Relaxed structures from a DFT study of an O vacancy near the interface of orthorhombic HfO2(100) on amorphous SiO2

They can include metastable forms and reference structures, such as a clean host or a free molecule. Learned potentials proposed many of the starting structures, and made any amorphous part.

A reaction's end (HHf50O173Si37, charge +1), relaxed in r2SCAN:
261
Lattice="11.2608 0 0 0.0512 11.2991 0 0 0 25.829" pbc="T T T"
O 9.626 7.996 0.009
O 11.148 10.249 0.025
O 6.693 1.096 0.136
O 2.851 6.033 0.183
O 4.92 7.657 0.21
O 9.257 1.921 0.303
O 0.31 6.769 0.339
O 7.221 8.85 0.279
O 4.845 4.154 0.441
O 2.437 10.931 0.383
Hf 2.407 1.856 0.933
Hf 9.062 4.124 0.948
Hf 1.067 4.954 0.92
Hf 3.538 9.305 1.065
Hf 11.243 8.597 1.171
Hf 6.798 10.705 1.24
Hf 4.606 5.897 1.282
Hf 10.424 0.631 1.425
Hf 5.875 2.8 1.354
Hf 8.191 7.397 1.415
O 8.751 10.71 1.748
O 4.221 1.6 1.786
O 10.855 3.696 1.84
O 6.531 6.214 1.915
O 1.845 8.43 1.888
O 0.948 1.11 2.45
O 7.67 3.334 2.424
O 2.02 3.416 2.426
O 5.326 10.064 2.399
O 8.848 5.6 2.586
O 4.159 7.892 2.634
O 9.899 7.914 2.556
O 6.468 1.025 2.717
O 3.251 5.585 2.697
O 11.002 10.207 2.659
O 0.729 6.104 2.956
O 7.488 8.628 3.018
O 3.02 10.678 3.025
O 9.765 1.622 3.12
O 5.298 3.975 3.061
Hf 4.597 0.52 3.593
Hf 0.266 2.852 3.602
Hf 7.024 5.099 3.644
Hf 2.412 7.32 3.586
Hf 9.245 9.684 3.691
Hf 7.917 1.815 4.008
Hf 3.422 4.055 4.012
Hf 10.277 6.279 4.001
Hf 5.634 8.568 3.955
Hf 1.261 10.854 3.966
O 3.477 1.964 4.462
O 10.285 4.224 4.518
O 1.235 8.755 4.491
O 8.057 11.056 4.526
O 5.813 6.5 4.566
O 0.505 1.3 5.019
O 9.525 8.094 5.049
O 5.046 10.317 5.015
O 7.264 3.561 5.057
O 2.733 5.826 5.134
O 1.664 3.552 5.215
O 8.41 5.817 5.223
O 3.888 8.068 5.205
O 10.672 10.35 5.239
O 6.14 1.297 5.3
O 4.659 4.271 5.732
O 0.157 6.515 5.729
O 6.895 8.777 5.703
O 2.446 11.046 5.721
O 9.115 2.022 5.763
Hf 4.468 6.346 6.225
Hf 0.094 8.614 6.247
Hf 2.287 1.802 6.267
Hf 9.053 4.067 6.273
Hf 6.821 10.859 6.267
Hf 8.153 7.443 6.548
Hf 10.321 0.628 6.594
Hf 5.825 2.864 6.649
Hf 3.64 9.653 6.595
Hf 1.332 5.117 6.661
H 6.364 6.197 7.097
O 1.929 8.506 7.117
O 8.638 10.764 7.149
O 4.103 1.737 7.187
O 10.862 3.985 7.181
O 0.826 1.131 7.587
O 9.885 7.921 7.616
O 5.397 10.199 7.647
O 7.602 3.43 7.706
O 3.129 5.63 7.682
O 8.629 5.715 7.816
O 4.303 7.906 7.781
O 10.999 10.169 7.795
O 6.497 1.152 7.939
O 1.964 3.373 7.909
O 7.501 8.485 8.302
O 9.733 1.721 8.418
O 5.238 3.963 8.401
O 0.757 6.236 8.352
O 3.068 10.759 8.364
Hf 4.725 0.632 8.947
Hf 0.177 2.863 8.939
Hf 2.506 7.399 8.854
Hf 9.189 9.693 8.858
Hf 6.931 5.138 8.963
Hf 1.218 10.783 9.134
Hf 10.153 6.38 9.165
Hf 7.906 1.89 9.332
Hf 3.404 4.016 9.326
Hf 5.689 8.669 9.262
O 5.687 6.555 9.604
O 1.207 8.723 9.629
O 10.244 4.313 9.801
O 8.204 11.19 9.908
O 3.504 1.946 9.959
O 0.608 1.212 10.104
O 2.714 5.806 10.23
O 9.559 8.12 10.198
O 5.12 10.419 10.243
O 10.655 10.329 10.331
O 7.272 3.685 10.395
O 8.379 5.93 10.396
O 3.877 8.148 10.459
O 6.146 1.439 10.592
O 1.585 3.525 10.595
O 6.972 8.902 10.923
O 4.641 4.282 11.019
O 11.247 6.524 10.995
O 9.101 2.178 11.147
O 2.246 10.808 11.093
Hf 4.438 6.372 11.401
Hf 0.135 8.621 11.411
Hf 2.168 1.545 11.496
Hf 9.016 4.244 11.5
Hf 6.712 10.911 11.641
Hf 9.982 0.399 11.669
Hf 1.236 5.255 11.834
Hf 8.215 7.529 11.822
Hf 5.885 3.025 12.104
O 6.356 6.335 12.108
O 1.84 8.184 12.241
Hf 3.354 9.471 12.267
O 10.822 3.97 12.494
O 8.455 11.006 12.538
O 0.298 1.468 12.611
O 3.029 5.777 12.801
O 3.492 0.993 12.911
O 9.879 8.15 12.854
O 10.992 10.271 12.905
O 8.759 5.781 12.968
O 6.103 1.244 13.104
O 4.603 7.724 13.103
O 5.183 10.336 13.052
O 1.907 3.27 13.231
O 7.457 3.779 13.197
Si 0.295 2.864 13.408
Si 6.079 7.198 13.529
O 7.272 8.239 13.511
O 4.542 3.404 13.565
O 0.817 5.838 13.749
Si 4.798 0.493 13.754
Si 10.334 9.242 13.996
Si 7.796 5.129 14.129
O 2.72 9.846 14.122
Si 2.3 6.103 14.294
Si 3.164 3.487 14.368
O 6.448 5.977 14.573
O 0.345 8.671 14.793
O 11.011 2.688 14.866
O 2.592 7.424 15.146
Si 1.914 8.901 15.142
O 9.206 9.591 15.099
O 2.894 4.865 15.155
O 4.757 0.662 15.376
O 2.839 2.315 15.439
O 8.677 4.965 15.462
O 0.397 0.287 15.952
Si 11.034 1.751 16.188
Si 4.085 1.812 16.342
O 9.498 7.338 16.401
O 5.014 3.154 16.494
O 9.479 1.545 16.578
Si 9.209 8.929 16.599
Si 9.394 5.756 16.699
O 1.847 9.509 16.657
O 10.787 4.993 17.023
Si 0.61 10.445 17.121
O 7.461 3.087 17.236
O 0.555 2.608 17.313
O 7.787 9.142 17.399
O 10.463 9.641 17.365
Si 6.008 3.594 17.697
O 3.667 1.379 17.85
Si 8.641 2.168 17.809
Si 11.04 3.794 18.102
O 6.073 5.167 18.105
O 8.615 5.568 18.084
O 0.96 11.254 18.48
O 7.968 0.969 18.643
O 9.675 3.089 18.664
Si 7.065 8.908 18.866
O 5.543 2.763 19.002
Si 7.314 5.807 18.975
O 5.448 9.055 19.149
Si 4.246 1.853 19.311
O 0.652 4.309 19.331
O 7.293 7.376 19.273
O 1.24 6.893 19.673
Si 8.411 0.1 19.928
O 7.783 9.94 19.885
Si 0.329 10.934 19.933
O 10.046 11.296 19.944
O 4.726 0.554 20.116
O 0.501 9.355 20.109
O 3.279 2.665 20.351
O 7.455 5.059 20.394
Si 1.14 5.426 20.355
O 3.058 8.727 20.367
Si 1.528 8.223 20.56
Si 4.667 8.78 20.567
O 2.613 5.104 20.905
O 0.973 0.477 21.108
O 7.993 0.902 21.244
O 5.068 4.369 21.156
O 5.16 7.425 21.315
Si 3.56 3.911 21.388
Si 4.688 0.179 21.695
Si 6.565 4.622 21.664
O 0.165 5.504 21.654
O 5.046 9.905 21.677
O 1.098 7.909 22.098
O 7.2 3.267 22.249
O 3.259 0.454 22.339
Si 7.235 1.672 22.404
Si 1.687 0.68 22.523
O 5.751 1.052 22.541
O 6.47 5.767 22.813
Si 0.442 6.602 22.817
Si 5.438 7.019 22.86
O 3.39 3.679 22.994
O 1.395 2.154 23.131
O 4.058 6.694 23.633
O 1.233 10.901 23.639
O 10.34 6.773 23.665
O 6.157 8.216 23.718
O 8.094 1.419 23.762
O 1.584 6.181 23.872
Si 2.525 2.861 24.094
Si 2.796 6.953 24.643
O 3.324 1.755 24.944
O 2.618 8.483 25.148
Si 7.895 1.938 25.248
Si 10.121 6.444 25.248
Si 5.859 8.685 25.214
Si 1.138 11.086 25.221
O 1.876 3.589 25.459
O 10.612 4.786 25.492
O 7.4 3.437 25.616
O 5.186 10.112 25.603
O 0.584 1.255 25.753
O 8.579 5.901 25.815

A reaction's end (HHf50O173Si37, charge +1), relaxed in r2SCAN:
261
Lattice="11.2608 0 0 0.0512 11.2991 0 0 0 25.829" pbc="T T T"
O 9.639 7.995 0.006
O 11.159 10.245 0.029
O 6.703 1.096 0.136
O 2.863 6.029 0.175
O 4.928 7.661 0.218
O 9.268 1.917 0.299
O 0.326 6.77 0.33
O 7.231 8.852 0.276
O 4.855 4.152 0.433
O 2.448 10.929 0.382
Hf 2.415 1.852 0.928
Hf 9.078 4.124 0.94
Hf 1.081 4.959 0.925
Hf 3.546 9.303 1.073
Hf 11.258 8.592 1.173
Hf 6.809 10.706 1.239
Hf 4.619 5.893 1.277
Hf 10.432 0.625 1.423
Hf 5.885 2.802 1.352
Hf 8.202 7.396 1.405
O 8.759 10.708 1.748
O 4.231 1.601 1.781
O 10.87 3.69 1.832
O 6.549 6.205 1.901
O 1.858 8.428 1.894
O 0.959 1.101 2.445
O 7.685 3.332 2.419
O 2.029 3.409 2.424
O 5.337 10.064 2.402
O 9.907 7.913 2.55
O 8.873 5.596 2.568
O 6.478 1.025 2.717
O 3.256 5.581 2.682
O 4.169 7.89 2.65
O 11.01 10.201 2.665
O 0.742 6.108 2.949
O 7.496 8.622 3.018
O 3.031 10.675 3.024
O 9.777 1.619 3.117
O 5.31 3.979 3.056
Hf 4.606 0.523 3.59
Hf 0.279 2.844 3.593
Hf 7.056 5.096 3.631
Hf 2.424 7.307 3.6
Hf 9.253 9.674 3.697
Hf 7.929 1.814 4.004
Hf 3.424 4.053 3.999
Hf 10.284 6.293 4
Hf 5.644 8.578 3.958
Hf 1.272 10.845 3.964
O 3.476 1.956 4.453
O 10.306 4.222 4.504
O 1.254 8.751 4.502
O 8.066 11.056 4.528
O 5.846 6.5 4.551
O 0.52 1.291 5.014
O 9.543 8.088 5.043
O 5.052 10.331 5.021
O 7.289 3.562 5.051
O 2.75 5.812 5.126
O 1.673 3.546 5.213
O 8.442 5.82 5.187
O 3.93 8.06 5.237
O 10.68 10.346 5.242
O 6.154 1.315 5.303
O 4.646 4.249 5.72
O 0.176 6.505 5.73
O 6.901 8.799 5.705
O 2.457 11.037 5.727
O 9.137 2.022 5.754
Hf 9.093 4.077 6.237
Hf 4.571 6.316 6.219
Hf 0.084 8.602 6.242
Hf 2.298 1.8 6.258
Hf 6.832 10.877 6.262
Hf 10.335 0.63 6.589
Hf 5.844 2.898 6.645
Hf 8.089 7.419 6.566
Hf 3.644 9.646 6.593
Hf 1.377 5.115 6.654
O 1.939 8.502 7.122
O 4.114 1.736 7.175
O 10.898 3.965 7.164
O 8.647 10.784 7.156
O 0.841 1.132 7.585
O 9.873 7.925 7.625
O 7.654 3.406 7.711
O 3.185 5.631 7.706
O 5.402 10.217 7.656
O 8.72 5.68 7.778
O 4.324 7.904 7.841
O 11.015 10.164 7.79
O 6.51 1.158 7.94
O 1.988 3.375 7.916
O 0.778 6.234 8.348
O 7.498 8.509 8.326
O 9.753 1.711 8.425
O 3.081 10.765 8.377
O 5.254 3.88 8.459
H 5.138 6.485 8.733
Hf 7.033 5.075 8.842
Hf 9.205 9.695 8.844
Hf 4.724 0.682 8.93
Hf 0.184 2.869 8.927
Hf 2.491 7.41 8.854
Hf 1.224 10.791 9.13
Hf 10.171 6.4 9.154
Hf 7.919 1.874 9.337
Hf 3.409 4.015 9.346
Hf 5.685 8.788 9.271
O 5.64 6.501 9.577
O 1.205 8.726 9.635
O 10.25 4.324 9.794
O 8.214 11.186 9.93
O 3.507 1.953 9.989
O 0.628 1.219 10.099
O 9.563 8.133 10.205
O 2.703 5.824 10.252
O 8.354 5.945 10.338
O 10.663 10.336 10.326
O 5.118 10.476 10.251
O 7.28 3.67 10.392
O 3.918 8.158 10.482
O 6.157 1.45 10.603
O 1.583 3.534 10.606
O 6.955 8.923 10.924
O 11.238 6.528 11.001
O 9.122 2.181 11.14
O 4.62 4.308 11.059
O 2.227 10.801 11.106
Hf 0.136 8.632 11.418
Hf 2.157 1.544 11.507
Hf 9.004 4.247 11.467
Hf 4.354 6.38 11.483
Hf 9.972 0.397 11.663
Hf 6.714 10.932 11.661
Hf 1.204 5.249 11.847
Hf 8.209 7.539 11.795
O 6.317 6.4 12.049
Hf 5.874 3.031 12.091
O 1.85 8.174 12.236
Hf 3.336 9.495 12.3
O 10.803 3.966 12.492
O 0.282 1.461 12.61
O 8.452 11.025 12.56
O 2.985 5.763 12.849
O 9.868 8.149 12.849
O 3.469 0.946 12.927
O 8.73 5.787 12.924
O 10.987 10.264 12.903
O 6.083 1.249 13.107
O 5.188 10.328 13.067
O 1.887 3.252 13.24
O 7.444 3.78 13.184
O 4.574 7.721 13.163
Si 0.271 2.856 13.406
Si 6.075 7.221 13.511
O 7.275 8.249 13.496
O 4.516 3.383 13.568
Si 4.791 0.486 13.765
O 0.772 5.822 13.771
Si 10.316 9.241 13.993
Si 7.789 5.132 14.103
O 2.703 9.825 14.155
Si 2.245 6.078 14.342
Si 3.144 3.466 14.379
O 6.437 5.976 14.525
O 0.322 8.664 14.797
O 10.981 2.683 14.861
O 9.188 9.599 15.092
O 2.851 4.832 15.182
O 2.544 7.398 15.189
Si 1.885 8.884 15.171
O 4.757 0.649 15.387
O 2.827 2.287 15.445
O 8.673 4.983 15.434
O 0.384 0.287 15.949
Si 11.021 1.752 16.187
Si 4.077 1.798 16.351
O 9.481 7.349 16.395
O 5.001 3.144 16.494
O 9.47 1.54 16.585
Si 9.185 8.939 16.593
Si 9.381 5.765 16.683
O 1.811 9.501 16.68
O 10.775 5.004 17.009
Si 0.581 10.454 17.128
O 7.453 3.085 17.233
O 0.546 2.62 17.3
O 7.76 9.149 17.384
O 10.431 9.656 17.367
Si 5.998 3.588 17.694
Si 8.635 2.173 17.813
O 3.664 1.367 17.86
Si 11.033 3.807 18.09
O 6.056 5.163 18.095
O 8.594 5.567 18.061
O 0.926 11.278 18.477
O 7.97 0.973 18.652
O 9.67 3.101 18.658
Si 7.051 8.912 18.857
O 5.539 2.76 19.001
Si 7.299 5.806 18.959
O 5.439 9.068 19.152
Si 4.245 1.849 19.318
O 0.651 4.327 19.313
O 7.276 7.376 19.252
O 1.255 6.904 19.667
Si 8.403 0.097 19.934
O 7.787 9.932 19.874
Si 0.321 10.942 19.939
O 9.986 -0.001 19.979
O 4.732 0.556 20.128
O 0.505 9.361 20.09
Si 1.146 5.435 20.345
O 3.277 2.662 20.355
O 7.448 5.061 20.378
O 3.06 8.746 20.381
Si 1.531 8.234 20.557
Si 4.669 8.793 20.576
O 2.617 5.104 20.895
O 0.982 0.477 21.107
O 7.962 0.888 21.247
O 5.069 4.365 21.156
O 5.164 7.433 21.314
Si 3.56 3.911 21.387
O 0.171 5.514 21.643
Si 4.691 0.185 21.707
Si 6.567 4.624 21.656
O 5.06 9.913 21.687
O 1.09 7.923 22.091
O 7.21 3.271 22.239
O 3.258 0.448 22.345
Si 7.229 1.677 22.408
Si 1.688 0.68 22.526
O 5.74 1.072 22.557
O 6.477 5.771 22.802
Si 0.448 6.609 22.809
Si 5.446 7.023 22.858
O 3.386 3.684 22.993
O 1.396 2.154 23.132
O 4.069 6.698 23.632
O 1.232 10.898 23.639
O 10.346 6.773 23.659
O 6.165 8.217 23.72
O 8.098 1.424 23.759
O 1.595 6.19 23.859
Si 2.527 2.862 24.095
Si 2.804 6.955 24.64
O 3.329 1.753 24.938
O 2.627 8.484 25.15
Si 7.904 1.938 25.247
Si 10.133 6.445 25.243
Si 5.866 8.687 25.216
Si 1.147 11.081 25.222
O 1.883 3.588 25.462
O 10.627 4.788 25.49
O 7.411 3.437 25.615
O 5.194 10.114 25.606
O 0.593 1.25 25.751
O 8.59 5.901 25.803

A reaction's end (HHf50O173Si37, charge +1), relaxed in HSE06:
261
Lattice="11.2608 0 0 0.0512 11.2991 0 0 0 25.829" pbc="T T T"
O 9.634 7.984 0.017
O 11.16 10.237 0.036
O 6.709 1.091 0.149
O 2.86 6.024 0.175
O 4.932 7.654 0.214
O 9.266 1.921 0.299
O 0.32 6.766 0.336
O 7.231 8.849 0.277
O 4.868 4.161 0.444
O 2.444 10.928 0.384
Hf 2.404 1.845 0.936
Hf 1.074 4.954 0.927
Hf 9.069 4.12 0.952
Hf 3.546 9.3 1.067
Hf 11.248 8.585 1.18
Hf 6.803 10.696 1.25
Hf 4.611 5.896 1.285
Hf 10.425 0.622 1.425
Hf 5.882 2.799 1.357
Hf 8.193 7.391 1.416
O 4.222 1.613 1.793
O 8.755 10.713 1.757
O 10.859 3.713 1.851
O 6.532 6.222 1.927
O 1.851 8.439 1.895
O 7.669 3.337 2.428
O 2.016 3.41 2.43
O 5.323 10.067 2.404
O 0.941 1.109 2.45
O 8.844 5.603 2.591
O 4.161 7.889 2.635
O 9.893 7.915 2.56
O 6.467 1.025 2.721
O 3.24 5.583 2.688
O 11.001 10.204 2.663
O 0.727 6.122 2.955
O 7.487 8.645 3.007
O 3.02 10.693 3.025
O 9.767 1.629 3.114
O 5.3 3.99 3.056
Hf 4.595 0.519 3.593
Hf 0.263 2.847 3.603
Hf 7.024 5.098 3.648
Hf 2.413 7.318 3.586
Hf 9.245 9.682 3.693
Hf 7.92 1.812 4.011
Hf 3.423 4.054 4.009
Hf 10.276 6.277 4.004
Hf 5.637 8.567 3.957
Hf 1.262 10.85 3.968
O 3.49 1.972 4.471
O 10.296 4.231 4.526
O 1.246 8.761 4.498
O 8.07 11.062 4.533
O 5.825 6.508 4.575
O 0.514 1.296 5.019
O 5.054 10.318 5.015
O 7.273 3.56 5.059
O 2.742 5.823 5.129
O 9.532 8.092 5.051
O 1.67 3.55 5.215
O 8.418 5.816 5.227
O 3.897 8.068 5.206
O 10.679 10.347 5.24
O 6.154 1.298 5.306
O 4.669 4.278 5.725
O 0.167 6.522 5.723
O 6.91 8.786 5.694
O 2.457 11.053 5.715
O 9.128 2.029 5.756
Hf 4.469 6.343 6.224
Hf 0.097 8.611 6.247
Hf 2.289 1.799 6.264
Hf 9.056 4.065 6.275
Hf 6.826 10.857 6.266
Hf 8.156 7.445 6.549
Hf 10.322 0.626 6.595
Hf 5.826 2.865 6.649
Hf 3.641 9.653 6.594
Hf 1.332 5.116 6.658
H 6.37 6.209 7.1
O 1.933 8.518 7.123
O 4.106 1.752 7.193
O 10.864 3.999 7.188
O 8.641 10.774 7.158
O 0.824 1.138 7.583
O 9.885 7.925 7.617
O 5.396 10.204 7.641
O 7.6 3.436 7.707
O 3.125 5.638 7.677
O 8.627 5.721 7.817
O 4.302 7.91 7.781
O 11 10.173 7.795
O 6.495 1.159 7.942
O 1.963 3.38 7.908
O 0.76 6.246 8.345
O 7.504 8.496 8.293
O 9.737 1.733 8.41
O 5.241 3.979 8.393
O 3.071 10.77 8.357
Hf 4.724 0.632 8.942
Hf 0.178 2.862 8.934
Hf 2.506 7.399 8.851
Hf 9.195 9.69 8.858
Hf 6.933 5.138 8.964
Hf 1.222 10.778 9.136
Hf 10.159 6.375 9.165
Hf 7.909 1.889 9.332
Hf 3.407 4.012 9.325
Hf 5.693 8.671 9.258
O 5.696 6.563 9.604
O 1.213 8.727 9.632
O 10.253 4.317 9.805
O 8.23 11.2 9.921
O 3.516 1.951 9.966
O 0.619 1.212 10.096
O 2.723 5.804 10.226
O 9.565 8.117 10.196
O 5.14 10.423 10.23
O 10.663 10.327 10.33
O 7.279 3.685 10.393
O 8.387 5.927 10.395
O 3.885 8.15 10.457
O 6.158 1.441 10.593
O 1.596 3.525 10.594
O 6.986 8.912 10.912
O 4.653 4.29 11.011
O 11.256 6.524 10.988
O 9.108 2.184 11.138
O 2.257 10.812 11.089
Hf 4.44 6.374 11.396
Hf 0.131 8.618 11.409
Hf 2.167 1.543 11.493
Hf 9.019 4.243 11.5
Hf 6.71 10.913 11.642
Hf 9.969 0.398 11.662
Hf 1.239 5.251 11.832
Hf 8.211 7.528 11.816
Hf 5.884 3.026 12.098
O 6.358 6.346 12.104
O 1.835 8.188 12.238
Hf 3.345 9.466 12.278
O 10.825 3.971 12.494
O 8.446 11.028 12.544
O 0.294 1.472 12.597
O 3.028 5.78 12.795
O 9.874 8.15 12.849
O 3.479 0.993 12.917
O 10.974 10.27 12.9
O 8.755 5.782 12.965
O 5.173 10.346 13.045
O 6.089 1.248 13.099
O 4.603 7.724 13.098
O 1.901 3.268 13.234
O 7.451 3.79 13.19
Si 0.292 2.86 13.403
O 4.532 3.401 13.55
Si 6.079 7.207 13.522
O 7.267 8.246 13.5
O 0.823 5.833 13.742
Si 4.787 0.499 13.751
Si 10.324 9.24 13.992
Si 7.789 5.138 14.121
O 2.716 9.837 14.131
Si 2.301 6.103 14.288
Si 3.164 3.489 14.362
O 6.444 5.987 14.563
O 0.337 8.675 14.788
O 10.999 2.672 14.853
O 2.901 4.868 15.145
O 2.578 7.421 15.148
Si 1.902 8.898 15.146
O 9.197 9.579 15.097
O 4.754 0.664 15.372
O 2.846 2.324 15.438
O 8.66 4.978 15.46
O 0.381 0.289 15.96
Si 11.02 1.753 16.185
Si 4.087 1.813 16.338
O 9.486 7.338 16.412
O 5.019 3.148 16.492
O 9.467 1.552 16.575
Si 9.198 8.927 16.599
Si 9.377 5.758 16.701
O 1.826 9.509 16.658
O 10.769 4.996 17.024
Si 0.592 10.445 17.123
O 0.54 2.619 17.3
O 7.453 3.074 17.253
O 7.777 9.143 17.398
O 10.448 9.642 17.36
Si 6.002 3.587 17.701
O 3.666 1.38 17.844
Si 8.639 2.163 17.816
Si 11.028 3.798 18.098
O 6.065 5.159 18.105
O 8.6 5.564 18.084
O 0.932 11.258 18.48
O 7.99 0.959 18.655
O 9.671 3.087 18.663
Si 7.057 8.906 18.863
O 5.529 2.763 19.002
Si 7.301 5.804 18.973
O 5.444 9.054 19.152
Si 4.235 1.853 19.307
O 0.636 4.309 19.328
O 7.28 7.373 19.261
O 1.238 6.88 19.669
Si 8.413 0.087 19.941
O 7.778 9.933 19.882
Si 0.326 10.92 19.939
O 10.043 11.267 19.986
O 4.707 0.555 20.115
O 0.514 9.342 20.082
O 3.271 2.663 20.345
O 7.434 5.062 20.393
Si 1.134 5.418 20.354
O 3.058 8.7 20.367
Si 1.527 8.209 20.55
Si 4.663 8.776 20.568
O 2.608 5.092 20.893
O 0.978 0.449 21.116
O 5.058 4.354 21.182
O 7.988 0.892 21.25
O 5.168 7.432 21.323
Si 3.547 3.901 21.388
Si 4.677 0.182 21.691
Si 6.558 4.617 21.668
O 0.17 5.5 21.659
O 5.027 9.908 21.672
O 1.077 7.912 22.083
O 7.201 3.263 22.241
O 3.256 0.461 22.346
Si 7.231 1.669 22.403
Si 1.683 0.665 22.532
O 5.748 1.051 22.529
O 6.47 5.767 22.811
Si 0.442 6.605 22.814
Si 5.445 7.021 22.864
O 3.35 3.666 22.988
O 1.374 2.131 23.143
O 4.07 6.7 23.639
O 1.239 10.884 23.648
O 10.344 6.764 23.67
O 6.164 8.216 23.723
O 8.083 1.419 23.765
O 1.594 6.206 23.863
Si 2.503 2.848 24.097
Si 2.807 6.955 24.645
O 3.312 1.754 24.946
O 2.637 8.479 25.158
Si 5.868 8.681 25.218
Si 1.144 11.075 25.227
Si 7.901 1.934 25.252
Si 10.13 6.439 25.254
O 1.866 3.577 25.466
O 10.618 4.787 25.503
O 7.409 3.429 25.625
O 5.199 10.105 25.615
O 0.586 1.239 25.758
O 8.589 5.897 25.824
